First-principles data

| Compound | Space group | Theory | Remark | Formation enthalpy [eV/atom] |
|---|---|---|---|---|
| orthorhombic Sn₂Zn₂SeTe₃ | Cmmm, No. 65 | DFT (r2SCAN) | - | -0.2 |
| orthorhombic MgIrSn₂ | Cmcm, No. 63 | PET-OMat-S (machine-learned potential) | - | -0.3 |
| monoclinic La₂ScInO₆ | C2/m, No. 12 | SevenNet-l3i5 (machine-learned potential) | - | -3.0 |
| ZrSnSe2Te2 | P-3m1 | optB88-vdW | doubtful: it includes the strain energy of another functional's geometry | -0.7 |
| monoclinic Sr₂IrZn | P2₁/m, No. 11 | DFT (r2SCAN) | - | -0.3 |
| Cu2HPTe4 | P1 | DFT (LDA) | doubtful | 0.2 |
| monoclinic Sc₂In₂Al₃Sb₇ | Cm, No. 8 | PET-OMat-S (machine-learned potential) | doubtful: it relaxed to a cell whose proportions differ from the given one's by over 8% | -0.1 |
| BaTeBr6 | C2/m | PET-MAD-S 1.6 (machine-learned potential) | - | -1.3 |